We ran optB86b-vdW on r2SCAN geometries on vacancy-mediated gallium diffusion in Si₂Ti in Fddd (on Si's site, paired with a vacancy of Si, axes a < b < c) (remark: the same calculation in r2SCAN missed its lab check) and found that its activation energy of diffusion at a fixed vacancy concentration is 0.49 eV.

When vacancy-mediated lithium diffusion in AlNi in Pm3̄m (on Al's site, paired with a vacancy of Al) is calculated with RPBE on r2SCAN geometries (remark: the same calculation in r2SCAN missed its lab check; an upper bound), the activation energy of diffusion at a fixed vacancy concentration is 1.79 eV.